Crystal & Space group & Functional & Reflectance (450 nm) [%] & Reflectance (550 nm) [%] & Reflectance (633 nm) [%] & Reflectance (650 nm) [%] \\
\hline
Y2CoIrSi4 & Amm2, orthorhombic & DFT (r2SCAN) & 43 & 45 & 50 & 51 \\
CrTiN2 & R-3m, rhombohedral & DFT (r2SCAN) & 34 & 30 & 39 & 41 \\
YZrCu & P4/nmm, tetragonal & DFT (r2SCAN) & 48 & 52 & 58 & 57 \\
LaSc2Ga3 & P4/mmm, tetragonal & DFT (r2SCAN) & 56 & 57 & 61 & 61 \\
Ti2GaC & R-3m, rhombohedral & DFT (r2SCAN) & 48 & 51 & 54 & 54 \\
LaCu2Sn & Pmmn & DFT (r2SCAN) & 39 & 48 & 53 & 54 \\
Sc2MgH2 & I4/mmm, tetragonal & DFT (r2SCAN) & 50 & 60 & 61 & 61 \\
Mg2ZrIn4Sn & I4/mmm & DFT (r2SCAN) & 70 & 72 & 71 & 70 \\
Y6As2PS3 & C2/m, monoclinic & DFT (r2SCAN) & 24 & 16 & 5 & 3 \\
ScMnC2 & P63/mmc & DFT (r2SCAN) & 45 & 42 & 41 & 41 \\
Hf2Zr3Zn3 & Immm, orthorhombic & DFT (r2SCAN) & 53 & 54 & 55 & 55 \\
PdPt2Au & R-3m, rhombohedral & DFT (r2SCAN) & 65 & 69 & 72 & 73 \\
Zr5Re24 & I-43m, cubic & DFT (r2SCAN) & 58 & 61 & 61 & 61 \\
CaLaY2Te4 & P2/m, monoclinic & r2SCAN+rVV10 & 16 & 10 & 21 & 25 \\
Mg4ScS5 & I4/mmm & DFT (r2SCAN) & 16 & 12 & 11 & 11 \\
Y3RhIr2InSn2 & Amm2, orthorhombic & DFT (r2SCAN) & 49 & 47 & 42 & 41 \\
Ca2Cu5Ga4 & Fmmm & DFT (r2SCAN) & 53 & 61 & 62 & 63 \\
Sc3Ir7P4 & C2/m, monoclinic & DFT (r2SCAN) & 50 & 49 & 50 & 50 \\
Hf6TiSb2 & P-62m, hexagonal & DFT (r2SCAN) & 48 & 56 & 56 & 55 \\
Ba2Pd & I41/amd & DFT (r2SCAN) & 26 & 45 & 48 & 50 \\
Sr2Pd6Sb3 & P-62m, hexagonal & DFT (r2SCAN) & 56 & 55 & 53 & 52 \\
CaIrInGa & Cmc2_1, orthorhombic & DFT (r2SCAN) & 48 & 50 & 58 & 60 \\
Sr2Pd2Sn3 & C2/m, monoclinic & DFT (r2SCAN) & 49 & 53 & 52 & 53 \\
Sr5Pd2Au & I4/mcm, tetragonal & DFT (r2SCAN) & 49 & 56 & 57 & 58 \\